## (1 0 0) SrLaSi4 surface (space group #119), 8.7-Å-thick slab
LDA results
work function: 3.50 eV

## Ru4FeGa5 (space group P4/mmm), (110) surface, 8.4 Å film
HSE03 results
remark: doubtful
work function: 4.74 eV

## (1 0 0) UAsS surface (space group #139), 7.6-Å-thick slab
r2SCAN results
remark: doubtful
work function: 4.80 eV

## (1 1 0) AuCu4 surface (space group #139), 5.8-Å-thick slab
HSE06 results
work function: 4.69 eV

## (1 0 1) CaPb surface (space group #123), 11.2-Å-thick slab
HSE06 results
work function: 3.39 eV

## (1 1 0) MgRhCuSn surface (space group #216), 11.1-Å-thick slab
vdW-DF-cx results
work function: 3.97 eV

## W3Al8, slab cut parallel to the (100) plane, film thickness ca. 13 Å, Miller indices {320} in the underlying tetragonal lattice, Ti substitution at the outermost Al positions
HSE06 results
work function: 3.51 eV

## Ba2Mn3As2O2 (space group I4/mmm), (100) surface, 5.9 Å film
r2SCAN results
remark: not the ground state
work function: 2.68 eV

## (10-10) RhCo2NiAl4 surface (space group #166), 4.7-Å-thick slab
HSE06 results
remark: doubtful
work function: 4.42 eV

## CrAs2 (space group C2/m), (100) surface, 15.3 Å film
LDA results
work function: 4.73 eV

## (0001) Au2Ga2Sn surface (space group #194), 12.8-Å-thick slab
PBEsol results
work function: 4.21 eV

## (1 1 0) Y5Bi4Se surface (space group #87), 6.9-Å-thick slab
r2SCAN results
work function: 3.72 eV

## CaTi2Ir2 (space group I4/mmm), (100) surface, 8.4 Å film
TASK results
work function: 2.92 eV

## (1 0 0) orthorhombic SrCuO2 surface, 5.4-Å-thick slab
HSE06 results
remark: doubtful
work function: 2.87 eV

## (0001) MoGe2 surface (space group #180), 6.7-Å-thick slab
r2SCAN results
work function: 4.34 eV

## (0 0 1) Mn4Al3 surface (space group #139), 10.4-Å-thick slab
r2SCAN results
work function: 3.48 eV